{"compound": "rhombohedral Y2AsSb", "space_group": "R-3m, No. 166", "method": "SevenNet-l3i5 (machine-learned potential)", "formation energy [eV/atom]": -1.3}